DFT (r2SCAN) predicts that La3SbO4Cl4 (Pmm2) has a root-mean-square displacement of lanthanum atoms along a at 298 K of 0.071 Å, a root-mean-square displacement of lanthanum atoms along b at 298 K of 0.074 Å, a La c-axis RMS displacement at 298 K of 0.092 Å, a root-mean-square displacement of antimony atoms along a at 298 K of 0.112 Å, a root-mean-square displacement of antimony atoms along b at 298 K of 0.072 Å and a Sb c-axis RMS displacement at 298 K of 0.085 Å.
r2SCAN+U gives MoSiP3O11 (R-3c) an O c-axis RMS displacement at 298 K of 0.104 Å and an rms displacement of O perpendicular to c at 298 K of 0.102 Å.
DFT (r2SCAN) gives CuZn2(PO4)2 (P-1) a root-mean-square displacement of phosphorus atoms along a at 298 K of 0.064 Å, a root-mean-square displacement of phosphorus atoms along b at 298 K of 0.071 Å, a P c-axis RMS displacement at 298 K of 0.074 Å, a root-mean-square displacement of oxygen atoms along a at 298 K of 0.085 Å, a root-mean-square displacement of oxygen atoms along b at 298 K of 0.089 Å and an O c-axis RMS displacement at 298 K of 0.096 Å.
r2SCAN+rVV10 predicts that chalcopyrite silver aluminium telluride has an Ag c-axis RMS displacement at 298 K of 0.174 Å, an rms displacement of Ag perpendicular to c at 298 K of 0.170 Å, an Al c-axis RMS displacement at 298 K of 0.118 Å, an rms displacement of Al perpendicular to c at 298 K of 0.120 Å, a Te c-axis RMS displacement at 298 K of 0.130 Å and an rms displacement of Te perpendicular to c at 298 K of 0.121 Å.
DFT (r2SCAN) gives strontium nitride (R-3) a Sr c-axis RMS displacement at 298 K of 0.102 Å, an rms displacement of Sr perpendicular to c at 298 K of 0.093 Å, a N c-axis RMS displacement at 298 K of 0.116 Å and an rms displacement of N perpendicular to c at 298 K of 0.104 Å.
r2SCAN+U gives Sr6MnIn(BO3)6 (P-1) a root-mean-square displacement of indium atoms along a at 298 K of 0.070 Å, a root-mean-square displacement of indium atoms along b at 298 K of 0.070 Å, an In c-axis RMS displacement at 298 K of 0.070 Å, a root-mean-square displacement of boron atoms along a at 298 K of 0.077 Å, a root-mean-square displacement of boron atoms along b at 298 K of 0.076 Å and a B c-axis RMS displacement at 298 K of 0.077 Å.
r2SCAN+rVV10 predicts that ScAgPo2 (P-3m1) has a Sc c-axis RMS displacement at 298 K of 0.115 Å, an rms displacement of Sc perpendicular to c at 298 K of 0.118 Å, an Ag c-axis RMS displacement at 298 K of 0.172 Å, an rms displacement of Ag perpendicular to c at 298 K of 0.159 Å, a Po c-axis RMS displacement at 298 K of 0.108 Å and an rms displacement of Po perpendicular to c at 298 K of 0.108 Å.
DFT (r2SCAN) predicts that Ag2PdF5 (C2/c) has a root-mean-square displacement of fluorine atoms along a at 298 K of 0.158 Å, a root-mean-square displacement of fluorine atoms along b at 298 K of 0.143 Å and a F c-axis RMS displacement at 298 K of 0.153 Å.
r2SCAN+U+rVV10 gives MgNi3F8 (R-3m) a Mg c-axis RMS displacement at 298 K of 0.140 Å, an rms displacement of Mg perpendicular to c at 298 K of 0.076 Å, a Ni c-axis RMS displacement at 298 K of 0.114 Å, an rms displacement of Ni perpendicular to c at 298 K of 0.071 Å, a F c-axis RMS displacement at 298 K of 0.109 Å and an rms displacement of F perpendicular to c at 298 K of 0.091 Å.
DFT (r2SCAN) gives Sr3Rh2O6 (R-3c) a Sr c-axis RMS displacement at 298 K of 0.082 Å, an rms displacement of Sr perpendicular to c at 298 K of 0.073 Å, a Rh c-axis RMS displacement at 298 K of 0.054 Å, an rms displacement of Rh perpendicular to c at 298 K of 0.065 Å, an O c-axis RMS displacement at 298 K of 0.080 Å and an rms displacement of O perpendicular to c at 298 K of 0.080 Å.
DFT (r2SCAN) gives ScIn(PO4)2 (I-4m2) a Sc c-axis RMS displacement at 298 K of 0.059 Å, an rms displacement of Sc perpendicular to c at 298 K of 0.066 Å, an In c-axis RMS displacement at 298 K of 0.056 Å, an rms displacement of In perpendicular to c at 298 K of 0.065 Å, a P c-axis RMS displacement at 298 K of 0.051 Å and an rms displacement of P perpendicular to c at 298 K of 0.063 Å.
DFT (r2SCAN) predicts that B8O (Cm) has a root-mean-square displacement of boron atoms along a at 298 K of 0.056 Å, a root-mean-square displacement of boron atoms along b at 298 K of 0.056 Å, a B c-axis RMS displacement at 298 K of 0.056 Å, a root-mean-square displacement of oxygen atoms along a at 298 K of 0.066 Å, a root-mean-square displacement of oxygen atoms along b at 298 K of 0.047 Å and an O c-axis RMS displacement at 298 K of 0.047 Å.
DFT (r2SCAN) predicts that Sr3CaIrO6 (R-3c) has an O c-axis RMS displacement at 298 K of 0.077 Å and an rms displacement of O perpendicular to c at 298 K of 0.087 Å.
r2SCAN+U gives CrMoSiO6 (P42nm) a Cr c-axis RMS displacement at 298 K of 0.049 Å, an rms displacement of Cr perpendicular to c at 298 K of 0.050 Å, a Mo c-axis RMS displacement at 298 K of 0.045 Å, an rms displacement of Mo perpendicular to c at 298 K of 0.049 Å, a Si c-axis RMS displacement at 298 K of 0.051 Å and an rms displacement of Si perpendicular to c at 298 K of 0.054 Å.
DFT (r2SCAN) gives ScIrO4 (P21/c) a root-mean-square displacement of oxygen atoms along a at 298 K of 0.078 Å, a root-mean-square displacement of oxygen atoms along b at 298 K of 0.073 Å and an O c-axis RMS displacement at 298 K of 0.076 Å.
DFT (r2SCAN) predicts that Cu2SiS3 (Cmc21) has a root-mean-square displacement of sulfur atoms along a at 298 K of 0.087 Å, a root-mean-square displacement of sulfur atoms along b at 298 K of 0.087 Å and a S c-axis RMS displacement at 298 K of 0.086 Å.
r2SCAN+rVV10 gives AuAlTe (C2/m) a root-mean-square displacement of tellurium atoms along a at 298 K of 0.109 Å, a root-mean-square displacement of tellurium atoms along b at 298 K of 0.101 Å and a Te c-axis RMS displacement at 298 K of 0.133 Å.
r2SCAN+rVV10 predicts that CrMoS4 (P-6m2) has a Cr c-axis RMS displacement at 298 K of 0.095 Å, an rms displacement of Cr perpendicular to c at 298 K of 0.071 Å, a Mo c-axis RMS displacement at 298 K of 0.086 Å, an rms displacement of Mo perpendicular to c at 298 K of 0.057 Å, a S c-axis RMS displacement at 298 K of 0.092 Å and an rms displacement of S perpendicular to c at 298 K of 0.078 Å.
r2SCAN+U gives tavorite lithium nickel fluorosulfate a root-mean-square displacement of fluorine atoms along a at 298 K of 0.103 Å, a root-mean-square displacement of fluorine atoms along b at 298 K of 0.100 Å and a F c-axis RMS displacement at 298 K of 0.088 Å.
DFT (r2SCAN) predicts that Na2S2O6·2H2O (Pnma) has a root-mean-square displacement of sulfur atoms along a at 298 K of 0.111 Å, a root-mean-square displacement of sulfur atoms along b at 298 K of 0.116 Å, a S c-axis RMS displacement at 298 K of 0.107 Å, a root-mean-square displacement of oxygen atoms along a at 298 K of 0.152 Å, a root-mean-square displacement of oxygen atoms along b at 298 K of 0.148 Å and an O c-axis RMS displacement at 298 K of 0.136 Å.
DFT (r2SCAN) gives iron digermanide (I4/mcm) a Fe c-axis RMS displacement at 298 K of 0.064 Å, an rms displacement of Fe perpendicular to c at 298 K of 0.066 Å, a Ge c-axis RMS displacement at 298 K of 0.089 Å and an rms displacement of Ge perpendicular to c at 298 K of 0.072 Å.
r2SCAN+rVV10 gives K3Au3As2 (R-3m) a K c-axis RMS displacement at 298 K of 0.162 Å, an rms displacement of K perpendicular to c at 298 K of 0.170 Å, an Au c-axis RMS displacement at 298 K of 0.154 Å, an rms displacement of Au perpendicular to c at 298 K of 0.134 Å, an As c-axis RMS displacement at 298 K of 0.116 Å and an rms displacement of As perpendicular to c at 298 K of 0.137 Å.
r2SCAN+rVV10 predicts that LaYSe3 (Pnma) has a root-mean-square displacement of lanthanum atoms along a at 298 K of 0.085 Å, a root-mean-square displacement of lanthanum atoms along b at 298 K of 0.074 Å, a La c-axis RMS displacement at 298 K of 0.092 Å, a root-mean-square displacement of yttrium atoms along a at 298 K of 0.100 Å, a root-mean-square displacement of yttrium atoms along b at 298 K of 0.081 Å and an Y c-axis RMS displacement at 298 K of 0.088 Å.
r2SCAN+rVV10 gives paralaurionite (lead hydroxide chloride) a root-mean-square displacement of hydrogen atoms along a at 298 K of 0.139 Å, a root-mean-square displacement of hydrogen atoms along b at 298 K of 0.257 Å, a H c-axis RMS displacement at 298 K of 0.197 Å, a root-mean-square displacement of chlorine atoms along a at 298 K of 0.128 Å, a root-mean-square displacement of chlorine atoms along b at 298 K of 0.146 Å and a Cl c-axis RMS displacement at 298 K of 0.149 Å.
DFT (r2SCAN) predicts that Ni4Pt (I4/m) has a Ni c-axis RMS displacement at 298 K of 0.068 Å, an rms displacement of Ni perpendicular to c at 298 K of 0.068 Å, a Pt c-axis RMS displacement at 298 K of 0.061 Å and an rms displacement of Pt perpendicular to c at 298 K of 0.061 Å.
r2SCAN+rVV10 gives PdSiSe3 (C2/m) a root-mean-square displacement of palladium atoms along a at 298 K of 0.138 Å, a root-mean-square displacement of palladium atoms along b at 298 K of 0.087 Å, a Pd c-axis RMS displacement at 298 K of 0.113 Å, a root-mean-square displacement of silicon atoms along a at 298 K of 0.142 Å, a root-mean-square displacement of silicon atoms along b at 298 K of 0.089 Å and a Si c-axis RMS displacement at 298 K of 0.116 Å.
DFT (r2SCAN) predicts that lanarkite-type Pb2O(SeO4) has a root-mean-square displacement of oxygen atoms along a at 298 K of 0.142 Å, a root-mean-square displacement of oxygen atoms along b at 298 K of 0.177 Å and an O c-axis RMS displacement at 298 K of 0.166 Å.
DFT (r2SCAN) predicts that α-AgGaO2 (R-3m) has an Ag c-axis RMS displacement at 298 K of 0.067 Å, an rms displacement of Ag perpendicular to c at 298 K of 0.096 Å, a Ga c-axis RMS displacement at 298 K of 0.074 Å, an rms displacement of Ga perpendicular to c at 298 K of 0.062 Å, an O c-axis RMS displacement at 298 K of 0.070 Å and an rms displacement of O perpendicular to c at 298 K of 0.074 Å.
DFT (r2SCAN) predicts that Ca2MgPd2 (Immm) has a root-mean-square displacement of palladium atoms along a at 298 K of 0.100 Å, a root-mean-square displacement of palladium atoms along b at 298 K of 0.108 Å and a Pd c-axis RMS displacement at 298 K of 0.116 Å.
DFT (r2SCAN) predicts that LiSr2NH2 (Pnma) has a root-mean-square displacement of lithium atoms along a at 298 K of 0.136 Å, a root-mean-square displacement of lithium atoms along b at 298 K of 0.140 Å, a Li c-axis RMS displacement at 298 K of 0.127 Å, a root-mean-square displacement of strontium atoms along a at 298 K of 0.093 Å, a root-mean-square displacement of strontium atoms along b at 298 K of 0.090 Å and a Sr c-axis RMS displacement at 298 K of 0.121 Å.
DFT (r2SCAN) predicts that V9S8 (P1) has a root-mean-square displacement of vanadium atoms along a at 298 K of 0.074 Å, a root-mean-square displacement of vanadium atoms along b at 298 K of 0.076 Å, a V c-axis RMS displacement at 298 K of 0.070 Å, a root-mean-square displacement of sulfur atoms along a at 298 K of 0.077 Å, a root-mean-square displacement of sulfur atoms along b at 298 K of 0.077 Å and a S c-axis RMS displacement at 298 K of 0.077 Å.
DFT (r2SCAN) predicts that double perovskite NaCa2IO6 has a root-mean-square displacement of iodine atoms along a at 298 K of 0.062 Å, a root-mean-square displacement of iodine atoms along b at 298 K of 0.059 Å, an I c-axis RMS displacement at 298 K of 0.062 Å, a root-mean-square displacement of oxygen atoms along a at 298 K of 0.093 Å, a root-mean-square displacement of oxygen atoms along b at 298 K of 0.090 Å and an O c-axis RMS displacement at 298 K of 0.097 Å.